Compound & Symmetry & System & Method & Remark & Formation energy [eV] \\
\hline
fluoroperovskite CsCaF$_3$ & - & neutral cesium vacancy defect (VCs), vs. pure elements, 35 atoms/cell & SevenNet-l3i5 (machine-learned potential) & - & 4.6 \\
cobalt platinum silicide CoPtSi$_4$ & R$\bar{3}$m, rhombohedral & neutral cobalt antisite on the platinum site (CoPt), vs. pure elements, 24 atoms/cell & PBE & doubtful: it includes the strain energy of another functional's geometry & -0.2 \\
scandium aluminum gallium nitride Sc$_2$AlGaN$_4$ & P4/mmm, tetragonal & neutral aluminum antisite on the gallium site (AlGa), vs. pure elements, 32 atoms/cell & PET-OMat-S (machine-learned potential) & - & -2.0 \\
CdHgSSe & R3m, rhombohedral & neutral cadmium vacancy defect (VCd), vs. pure elements, 28 atoms/cell & PBEsol & - & 3.2 \\
tantalum niobium selenide TaNb$_3$Se$_8$ & P3m1, trigonal & neutral selenium vacancy defect (VSe) (site 2 of 8), vs. pure elements, 36 atoms/cell & PBE+D3(BJ) & - & 2.9 \\
niobium molybdenum selenide NbMoSe$_4$ & P$\bar{6}$m2, hexagonal & neutral molybdenum antisite on the niobium site (MoNb), vs. pure elements, 24 atoms/cell & r2SCAN+D3(BJ) & - & 0.6 \\
Ge$_7$Si$_3$ & Cm, monoclinic & neutral germanium vacancy defect (VGe) (site 3 of 7), germanium-rich, 30 atoms/cell & PET-MAD-S 1.6 (machine-learned potential) & - & 3.7 \\
W$_4$S$_5$Te$_3$ & Pm, monoclinic & neutral tellurium vacancy defect (VTe) (site 1 of 3), vs. pure elements, 24 atoms/cell & SevenNet-0+D3(BJ) (machine-learned potential) & - & 1.8 \\
indium gallium phosphide InGaP$_2$ & Cm, monoclinic & neutral gallium vacancy defect (VGa) (site 1 of 3), vs. pure elements, 36 atoms/cell & r²SCAN & doubtful: it includes the strain energy of another functional's geometry & 4.7 \\
Ga$_2$Al$_3$As$_3$Sb$_2$ & P1, triclinic & neutral aluminum antisite on the antimony site (AlSb) (next to 3 Al and 1 Ga), vs. pure elements, 30 atoms/cell & RPBE & doubtful: it includes the strain energy of another functional's geometry & 2.1 \\
La-Pt-In compound LaPt$_4$In & F$\bar{4}$3m, cubic & neutral platinum vacancy defect (VPt), vs. pure elements, 24 atoms/cell & PBEsol & - & 1.9 \\
W-Al compound WAl$_{12}$ & Im$\bar{3}$, cubic & neutral interstitial aluminum (Al$_{\mathrm{i}}$), aluminum-rich, 26 atoms/cell & MACE-MPA-0 (machine-learned potential) & - & 2.1 \\